DFT results

trigonal Eu₂O₂S in P-3m1
functional: HISS
remark: doubtful
calculated band gap: 3.0 eV

monoclinic TiTa₂Nb₆ in C2/m
functional: PET-MAD-S 1.6 (machine-learned potential)
bulk modulus: 118 GPa